Ga3AlN3Sb (No. 38); SCAN; DOS near E_F (about ±0.2 eV): 0.153 states/eV per atom
LaGa3 (Pmmn); HSE12s; mean atomic volume: 21.8 Å³ per atom
cobalt tin antimonide (CoSnSb) (No. 216); SCAN; DOS near E_F (about ±0.2 eV): 0.481 states/eV per atom; average Fermi velocity: 4.728 10⁵ m/s
Sr2CdB2O6 (No. 12); SevenNet-0 (machine-learned potential); formation energy: -2.53 eV per atom